DFT results

Ni3Sn5Sb (P2/m); DFT (r2SCAN); mean Bader charge (Ni) -0.51 e; mean Bader charge (Sn) 0.30 e; mean Bader charge (Sb) 0.03 e
IrGaGe (F$\bar{4}$3m, no. 216); DFT (r2SCAN); energy of formation -0.30 eV per atom
Zr$_{2}$Fe$_{2}$Al (Cmmm, no. 65); DFT (r2SCAN); states at the Fermi level per eV per atom of its element (Zr 4d) 0.57; states at the Fermi level per eV per atom of its element (Fe 3d) 0.55; states at the Fermi level per eV per atom of its element (Al 3p) 0.23
BaRu$_{2}$Ga$_{2}$B (P4/mmm, no. 123); DFT (r2SCAN); nearest neighbours (Ru–B) 2.11 Å; nearest neighbours (Ru–Ga) 2.55 Å; nearest neighbours (Ba–B) 3.05 Å
CoPt$_{3}$ (P6$_{3}$/mmc, no. 194); DFT (r2SCAN); sizes of spin moments (with spin-orbit coupling, Co) 2.28 μB; sizes of spin moments (with spin-orbit coupling, Pt) 0.33 μB; net spin moment (with spin-orbit coupling) 3.13 μB per formula unit
Mg$_{4}$MnPt$_{5}$ (P4/mmm, no. 123); DFT (r2SCAN); mean Bader charge (Mg) 1.62 e; mean Bader charge (Mn) 1.00 e; mean Bader charge (Pt) -1.50 e
PrCuS2 (#14); DFT (r2SCAN); mean Bader basin volume (Pr) 19.1 Å³; mean Bader basin volume (Cu) 13.1 Å³; mean Bader basin volume (S) 24.6 Å³
Cs$_{3}$Rb$_{2}$PuO$_{6}$ (C2/m, no. 12); DFT (r2SCAN); magnetisation 0.044 T
SrWNiP$_{2}$ (I$\bar{4}$m2, no. 119); DFT (r2SCAN); shear modulus 40.5 GPa; Young's modulus 105 GPa; Poisson ratio 0.30; density 6.99 g/cm³; hydrostatic bulk modulus 85.6 GPa; universal anisotropy index 1.3
ordered In$_{0.5}$Ga$_{0.5}$ (P2$_{1}$/m, no. 11); DFT (r2SCAN); elastic constant (C46) 6.4 GPa
C10H16FeN6O2 (Cc); r²SCAN+rVV10; mean Bader basin volume (Fe) 11.4 Å³; mean Bader basin volume (C) 10.0 Å³; mean Bader basin volume (O) 17.0 Å³; mean Bader basin volume (N) 11.7 Å³; mean Bader basin volume (H) 6.3 Å³
Sc$_{2}$RhAu$_{6}$ (C2/m, no. 12); DFT (r2SCAN); mean Bader basin volume (Sc) 10.0 Å³; mean Bader basin volume (Rh) 17.7 Å³; mean Bader basin volume (Au) 19.8 Å³
Na$_{2}$UTiSe$_{4}$ (P2/m, no. 10); DFT (r2SCAN); hole mass (along b) 1.3 m_e; hole mass (along a) 4.6 m_e
Ta2RuPt6 (C2/m); DFT (r2SCAN); states at the Fermi level per eV per atom of its element (Ta 5d) 0.44; states at the Fermi level per eV per atom of its element (Ru 4d) 0.94; states at the Fermi level per eV per atom of its element (Pt 5d) 0.41
CaRu4P3 (P4/mmm); DFT (r2SCAN); electrons per atom (filled shells, Ru 4d) 7.4; band centre from the Fermi level (filled shells, Ru 4d) -2.60 eV; electrons per atom (filled shells, P 3p) 3.4; band centre from the Fermi level (filled shells, P 3p) -4.96 eV
Ba$_{2}$BrF$_{3}$ (P$\bar{3}$m1, no. 164); DFT (r2SCAN); distance to the next valence band 0.00 eV